crystal, method, TS Ru···C distance (bond cleavage) [Å], "ν‡ (magnitude of the imaginary frequency, fixed slab) [cm⁻¹]", net Bader charge of the adsorbate at the transition state [e], E_ZPE(TS) − E_ZPE(IS) [eV]
the reaction Ru(C2H5)(CO)* → Ru(C2H5)* + CO* on Ru(10-15), rev-vdW-DF2, 2.83, 128, -0.49, -0.02